DFT results

When a neutral Ga_In center (site 2 of 2) in Ga2In2SeTe3 in P3m1, no. 156 (supercell size: 32 atoms) is calculated with rev-vdW-DF2, the average outward relaxation of the first-neighbor shell around the defect is -0.139 Å and the largest displacement of a host atom is 0.189 Å.
When a neutral In_Ca center in InCa6O8 in Fm-3m, no. 225 (supercell size: 30 atoms) is calculated with DFT (r2SCAN), the average outward relaxation of the first-neighbor shell around the defect is -0.115 Å and the largest displacement of a host atom is 0.166 Å.
When a neutral W vacancy in CaWO4 in P2/c (24-atom cell) is calculated with hybrid DFT (HSE06), the average outward relaxation of the first-neighbor shell around the defect is -0.308 Å and the largest displacement of a host atom is 1.203 Å.
When a neutral V_Pd center (site 1 of 3) in AlZn3Pd4Sr2 in P-4m2, no. 115 (supercell size: 30 atoms) is calculated with DFT (r2SCAN), the average outward relaxation of the first-neighbor shell around the defect is -0.100 Å and the largest displacement of a host atom is 0.144 Å.
We ran DFT (r2SCAN) on a neutral Cr_Rh center in RhCr2N in P-6m2, no. 187 (supercell size: 36 atoms) and found that its average outward relaxation of the first-neighbor shell around the defect is -0.022 Å and its largest displacement of a host atom is 0.033 Å.
When a neutral V_Sc center (site 4 of 5) in InSc5YN7 in Cm, no. 8 (supercell size: 28 atoms) is calculated with DFT (r2SCAN), the average outward relaxation of the first-neighbor shell around the defect is 0.167 Å and the largest displacement of a host atom is 0.218 Å.
We ran DFT (r2SCAN) on a neutral P vacancy in K4AgAuP2 in C2/m (32-atom cell) and found that its average outward relaxation of the first-neighbor shell around the defect is 0.006 Å and its largest displacement of a host atom is 0.236 Å.
When a neutral Zn vacancy (site 1 of 2) in Sr2AuZn3 in Fmmm (36-atom cell) is calculated with DFT (r2SCAN), the average outward relaxation of the first-neighbor shell around the defect is 0.104 Å and the largest displacement of a host atom is 0.131 Å.
We ran hybrid DFT (HSE06) on a neutral V_Be center in Be2RbF5 in C2, no. 5 (supercell size: 32 atoms) and found that its average outward relaxation of the first-neighbor shell around the defect is -0.035 Å and its largest displacement of a host atom is 1.179 Å.
When a neutral V_Sb center (site 1 of 4) in AlGa4InSb6 in Cm, no. 8 (supercell size: 36 atoms) is calculated with DFT (r2SCAN), the average outward relaxation of the first-neighbor shell around the defect is -0.243 Å and the largest displacement of a host atom is 0.947 Å.
We ran DFT (r2SCAN) on a neutral V_B center (next to 3 Fe and 6 Ni) in NiFeB in Pmma, no. 51 (supercell size: 36 atoms) and found that its average outward relaxation of the first-neighbor shell around the defect is -0.026 Å and its largest displacement of a host atom is 0.072 Å.
We ran DFT (r2SCAN) on a neutral V_P center (5-fold site) in Pd2Pt2Ca2P3 in I-4m2, no. 119 (supercell size: 36 atoms) and found that its average outward relaxation of the first-neighbor shell around the defect is 0.046 Å and its largest displacement of a host atom is 0.200 Å.